Task: estimate the LDA result for Hf5In7Ga5Sn3 (F222).
Answer: cell volume per atom 19.3 Å^3/atom

Q: What does r²SCAN give for NaHf$_4$GaPb$_2$N$_2$ (P6$_3$/mmc)?
A: The bulk modulus K is 99 GPa.

Q: What does r2SCAN+rVV10 give for the (21$\bar{3}$1) surface plane of KXe$_{34}$F (P$\bar{6}$m2)?
A: The E$_{surf}$ is 0.05 J m⁻².

Q: What does r²SCAN give for LaPb$_6$Bi (Fm$\bar{3}$m)?
A: The net magnetic moment μ is 0.00 Bohr magnetons per atom.

Task: estimate the r²SCAN result for BaCoGaGe$_2$ (I4mm).
Answer: shear modulus 28 GPa and Young's modulus of elasticity 73 GPa

Task: estimate the r²SCAN result for TaCu$_3$Po$_3$Se (Cm).
Answer: cell volume per atom 27.3 Å^3/atom

Q: What does r2SCAN+U give for NiAl$_2$GeO$_6$ (Pna2$_1$)?
A: The formation energy per atom is -2.49 eV/atom.

Q: What does r2SCAN+rVV10 give for Cd2Zn5Cl12 (P1)?
A: The net magnetic moment μ is 0.00 Bohr magnetons per atom.

Q: What does r²SCAN give for the (001) surface plane of Ti$_2$Mo$_2$N$_5$ (C2/m)?
A: The electron work function is 3.88 eV.

Task: estimate the r²SCAN result for the (211) surface plane of Zr$_2$Ni$_2$Sn (P4/mbm) (spin-restricted).
Answer: E$_{surf}$ 1.75 J m⁻²

Task: estimate the HSE06 result for Mn3MoO6 (R3).
Answer: net magnetic moment μ 0.00 Bohr magnetons per atom

Q: What does PBEsol give for Zr$_{30}$In$_5$CBi$_{18}$ (P$\bar{3}$1m)?
A: The net magnetic moment μ is 0.00 Bohr magnetons per atom.